Computed values

Formula; Symmetry; Case; Theory; Remark; Result; measured
PtAgB; P-3m1, No. 164; -3% uniaxial strain along [11-20]; hybrid DFT (HSE06); -; theoretical energy gap 0.00 eV; -
BeRb4AsP; P1, No. 1; -; DFT (r2SCAN); -; E_f -0.51 eV per atom; -
CuAu-ordered CuInS2; P-4m2; -0.8% biaxial strain in the (001) plane; evGW0@r2SCAN; -; theoretical energy gap 0.58 eV; unstrained CuInS2 (chalcopyrite, I-42d): band gap = 1.5 eV
RuNiSrGe2; I-4m2, No. 119; -; r2SCAN-L; -; atomic volume 18.7 Å^3/atom; -
NiZn; Pm-3m; on the lattice of NiNb; OFR2; -; magnetic moment per atom 0.00 μ_B/atom; -
VTiCr2N4; Cm, No. 8; -; PET-OMat-S (machine-learned potential); -; E_f -0.93 eV per atom; -
AuCuCaGeS4; C2, No. 5; -; PET-OMAD-S+D3(BJ) (machine-learned potential); -; E_f -0.78 eV per atom; -
Sc4Hf2TlIn; P4/mmm; +1.5% biaxial strain in the (001) plane; DFT-PBEsol; -; atomic volume 22.3 Å^3/atom; -
Li5PSe; P4/mmm, No. 123; -; hybrid DFT (HSE06); doubtful; directional harmonic mean hole mass ⟨1/mh*⟩⁻¹ 0.440 m_0; -
Al6PSb5; Pmmm, No. 47; at 4.5 GPa; DFT-PBEsol; -; atomic volume 19.5 Å^3/atom; -
Si; C2/m, No. 12; -; AFQMC; -; atomization energy per atom 4.675 eV per atom; Si (Fd-3m): cohesive energy = 109 kcal/mol (298 K)
ScIrCo2; P4/mmm; on the lattice of ScIrRh2; DFT (LDA); -; "density of states N(E) averaged over approximately EF ± 0.2 eV 1.609 states/eV per atom; Fermi-surface average of vF 2.245 10⁵ m/s; spin polarisation near the Fermi level -49.86 %; largest local magnetic moment (spin contribution) 1.296 μ_B"; -